Computed values

Q: What does r2SCAN+rVV10 give for a shorted capacitor of wurtzite ZnO (0001) between Ru(0001) electrodes (8 cation planes thick, hcp Ru strained to fit the film, abrupt single-domain model) (remark: not checked against measurements)?
A: The out-of-plane lattice strain in the center of the film relative to bulk under the same in-plane strain is 0.2 % and the bulk ⟨Δz⟩ (mean out-of-plane polar cation–anion offset) is 0.63 Å.

Q: What does r2SCAN+rVV10 give for the reaction Si(nPr)(OMe)3 → C6H15O3Si* + H* (by C-H scission; Si(nPr)(OMe)3 = trimethoxy(propyl)silane) on bare Ru(0001) surface (1.01 nm² supercell) (remark: this method missed its lab check on barriers)?
A: The activation barrier from the adsorbed state is 0.45 eV and the E$_{TS}$ − E(separated reactants) is -1.41 eV.

Task: estimate the DFT-r2SCAN result for an O atom (bonded to 3 Ga; 2.70 Å from the defect) at an O vacancy (charge +2; the missing O was bonded to 2 In and 1 Zn; nearest metals In at 2.2 Å, Ga at 2.4 Å, Zn at 2.7 Å, Ga at 3.0 Å and In at 3.0 Å) in am-InGaZnO$_4$ (remark: such values missed their lab check; a learned potential made the glass).
Answer: ¹⁷O C_Q 5.12 MHz and asymmetry η$_Q$ of the quadrupole coupling tensor 0.23

Q: What does transition-state theory on optB88-vdW//r2SCAN+rVV10 give for the reaction O-H* + Ru(EtCp)2 → O-Ru(EtCp)* + EtCpH (Ru(EtCp)2 = bis(ethylcyclopentadienyl)ruthenium) at a full inhibitor layer of 3-hexyne (bound by hexyne + H* → C6H11*; 2.5 per nm²) on amorphous HfO2 with 6.7 OH per nm² (1.19 nm² cell, gas at 10 Pa) (remark: not checked against measurements; from a constrained structure, not a true saddle; one patch of a glass that a learned potential made; with estimated vibrations)?
A: The Arrhenius activation energy E$_a$ with the adsorbed state as initial state, T = 250 °C is 2.53 eV, the log10(k/s⁻¹) from the adsorbed state at 250 °C is -11.9 and the log10 of the fraction of impinging molecules that react at 250 °C is -21.8.

Q: What does a mean-field microkinetic model on rev-vdW-DF2 (worse than guessing on published processes) give for thermal ALD of Mo on Mo(110) from MoO2Cl2, then chd (doses: 10 Pa for 2 s then 100 Pa for 10 s, with 5 s purges, chd: 1,3-cyclohexadiene) (remark: this model missed its lab check; saturation is unsure, as dense layers rebuild the surface; no growth of Mo; that may be false, as this functional puts deposition too far uphill)?
A: The net growth per cycle (GPC) of Mo at 200 °C is 0.00 atoms/nm².

Task: estimate the DFT-r2SCAN result for a Ru atom occupying a Be lattice site in α-BeO (remark: the spin is unsure).
Answer: number of unpaired electrons in the -3 charge state 1, number of unpaired electrons in the -4 charge state 0.0, on-site magnetic moment of Ru in the +3 charge state, integrated over the PAW sphere 0.69 μ_B, on-site magnetic moment of Ru in the +1 charge state, integrated over the PAW sphere 0.74 μ_B, on-site magnetic moment of Ru in the 0 charge state, integrated over the PAW sphere 1.55 μ_B and on-site magnetic moment of Ru in the -1 charge state, integrated over the PAW sphere 2.38 μ_B

Q: What does PBEsol on HSE06 geometries give for interstitial Fe in β-Si3N4 (P63/m) (charge -2, spin 1, about Cs symmetry, nucleus: N with 4 Si at 1.80 to 1.89 Å, 2.78 Å from the atom with the most spin) (remark: the sign means little, as η is near 1)?
A: The ¹⁴N quadrupole coupling constant e²qQ/h is -1.17 MHz.

Task: estimate the DFT-PBEsol result for a N interstitial in corundum (Al$_2$O$_3$) (in the energetically most favorable arrangement on its migration route) (remark: depends on the cell's size; not checked against measurements).
Answer: algebraically smallest eigenvalue of P$_{ij}$, the elastic dipole tensor, in the +3 charge state with E$_F$ at the valence-band edge (positive if the crystal expands) 2.5 eV, intermediate principal value of the force dipole tensor (elastic dipole, positive for dilation of the crystal) in the +3 charge state, E$_F$ at the valence band top 2.5 eV and largest elastic dipole eigenvalue at charge +3, Fermi energy at the valence-band maximum (positive if the lattice expands) 42.0 eV